First-principles data

1. TiSnS3Se in P3m1, neutral Ti-on-Sn antisite, under +1.6% of biaxial strain in the (0001) plane, 24-atom cell, from the pure elements: PBE+D3(BJ) formation energy -2.0 eV
2. PtPdSi in I-4m2, neutral Pt vacancy, 24-atom cell, from the pure elements: PBEsol formation energy 2.2 eV
3. LaPt2Si2 in No. 139, neutral interstitial carbon atom (C_i), vs. pure elements, 25 atoms/cell: SevenNet-0 (machine-learned potential) (remark: doubtful) formation energy 0.8 eV
4. NbWO4 in P-6m2, neutral O vacancy (next to 3 Nb), 24-atom cell, from the pure elements: r2SCAN (remark: doubtful: it includes the strain energy of another functional's geometry) formation energy 4.7 eV
5. WRu in No. 187, neutral ruthenium on the tungsten site (Ru_W), ruthenium-rich, 36 atoms/cell: RPBE (remark: doubtful: it includes the strain energy of another functional's geometry) formation energy -0.6 eV
6. ThCr2Si2-type LaPd2As2, neutral palladium on the lanthanum site (Pd_La), vs. pure elements, 25 atoms/cell: r2SCAN+rVV10 (remark: doubtful: it includes the strain energy of another functional's geometry) formation energy 4.6 eV
7. antiperovskite La3InN in Pm-3m, neutral In vacancy, 40-atom cell, from the pure elements: r2SCAN formation energy 3.8 eV
8. cubic Laves phase HfV2, neutral vanadium on the hafnium site, vanadium-rich, 24 atoms/cell: MACE-MPA-0 (machine-learned potential) formation energy 0.3 eV
9. Rb2S in Pnma, neutral Rb vacancy (3-fold site), 24-atom cell, S-rich: PBEsol formation energy 1.0 eV
10. Ge2Si in No. 156, neutral silicon on the germanium site (Si_Ge) (site 3 of 8), silicon-rich, 36 atoms/cell: r2SCAN (remark: doubtful: it includes the strain energy of another functional's geometry) formation energy 0.1 eV
11. Pt3ZnO6 in No. 65, neutral missing platinum atom (v_Pt) (4-fold site), vs. pure elements, 30 atoms/cell: SevenNet-l3i5 (machine-learned potential) formation energy 2.2 eV
12. Si4C3Ge in No. 38, neutral germanium on the silicon site (Ge_Si) (next to 2 C), vs. pure elements, 32 atoms/cell: r2SCAN formation energy 1.1 eV
13. BiSb3Se3Te3 in No. 8, neutral missing antimony atom (v_Sb) (site 3 of 3), vs. pure elements, 30 atoms/cell: rev-vdW-DF2 formation energy 2.2 eV
14. ZrSSe in No. 156, neutral sulfur on the selenium site (S_Se) (site 2 of 3), vs. pure elements, 36 atoms/cell: LDA (remark: doubtful: it includes the strain energy of another functional's geometry) formation energy -0.4 eV
15. SnGe3 in P3m1, neutral Ge vacancy (next to 1 Ge and 3 Sn), 36-atom cell, Ge-rich: r2SCAN (remark: doubtful: it includes the strain energy of another functional's geometry) formation energy 1.1 eV
16. Cu2InAlO4 in No. 58, neutral indium on the aluminum site (In_Al), vs. pure elements, 32 atoms/cell: r2SCAN (remark: doubtful: it includes the strain energy of another functional's geometry) formation energy 3.5 eV
17. PtPd2NiSi4 in No. 6, neutral missing platinum atom (v_Pt) (site 1 of 2), vs. pure elements, 32 atoms/cell: r2SCAN (remark: doubtful: it includes the strain energy of another functional's geometry) formation energy 2.4 eV
18. dhcp Pd, neutral monovacancy (v_Pd) (site 1 of 2), in-plane strain: +1% biaxial, plane: (0001), cell size: 36 atoms, μ_i = μ_i(pure element): GFN1-xTB (tight binding) formation energy 0.8 eV
19. WMoSi4 in No. 12, neutral missing molybdenum atom (v_Mo), vs. pure elements, 36 atoms/cell: PBE (remark: doubtful: it includes the strain energy of another functional's geometry) formation energy 3.6 eV
20. rock-salt YSb, neutral interstitial lithium atom (Li_i), yttrium-rich, 32 atoms/cell: PBEsol formation energy 0.0 eV
21. Al2AsSb in No. 160, neutral antimony on the aluminum site (Sb_Al) (next to 3 As and 1 Sb), vs. pure elements, 28 atoms/cell: PBE formation energy 1.7 eV
22. Al2PAs in No. 160, neutral phosphorus on the aluminum site (P_Al) (next to 1 As and 3 P), vs. pure elements, 28 atoms/cell: PET-OMat-S (machine-learned potential) formation energy 2.8 eV
23. CaMgSi in No. 62, neutral missing magnesium atom (v_Mg), vs. pure elements, 24 atoms/cell: MACE-MPA-0 (machine-learned potential) formation energy 1.5 eV
24. TiSi in No. 65, neutral silicon on the titanium site (Si_Ti), titanium-rich, 32 atoms/cell: PET-OMAD-S (machine-learned potential) formation energy 2.1 eV
25. In3GaN4 in No. 215, neutral indium on the gallium site (In_Ga), vs. pure elements, 32 atoms/cell: PBEsol formation energy 1.1 eV
26. Au in Fm-3m, neutral O interstitial, 27-atom cell, from the pure elements: SevenNet-0 (machine-learned potential) formation energy 0.8 eV
27. Hf3NbS8 in No. 10, neutral missing hafnium atom (v_Hf) (site 1 of 3), vs. pure elements, 24 atoms/cell: MACE-MPA-0 (machine-learned potential) (remark: doubtful: it includes the strain energy of another functional's geometry) formation energy 8.4 eV
28. zinc-blende ZnS in F-43m, neutral Cu interstitial, 32-atom cell, Zn-rich: LDA formation energy 3.1 eV
29. HfZrS2Te2 in No. 6, neutral missing zirconium atom (v_Zr), vs. pure elements, 24 atoms/cell: rev-vdW-DF2 formation energy 4.7 eV
30. WMo3S8 in No. 187, neutral interstitial lithium atom (Li_i), vs. pure elements, 48 atoms/cell: SCAN (remark: doubtful: it includes the strain energy of another functional's geometry) formation energy -0.3 eV
31. InAl2N3 in No. 156, neutral missing indium atom (v_In) (site 1 of 2), vs. pure elements, 36 atoms/cell: PBEsol formation energy 5.9 eV
32. ScInGaN3 in No. 44, neutral nitrogen interstitial (N_i), biaxial ε_∥ = -2.4% on (001) ≡ {001}_tet, 30 atoms/cell, μ_i from the pure elements: PBEsol formation energy 1.9 eV